According to r²SCAN, Hg2AgAsBr2 [No. 33] has a hole mass in the heaviest direction of 4.01 mₑ, a holes' distance to the next band at their edge of 0.31 eV, an electrons' least distance to the next band, among the states near their edge of 1.37 eV, a holes' least distance to the next band, among the states near their edge of 0.00 eV, a distance from the electrons' edge to the other spin's of 0.00 eV and a distance from the holes' edge to the other spin's of 0.00 eV.
According to r2SCAN+rVV10, AlTi2B2 [No. 187] has a density of 4.01 g/cm³, an energy above competing phases of 20 meV/atom, a cohesive energy of 6.07 eV/atom and a states at Fermi level of 0.30 per eV per atom.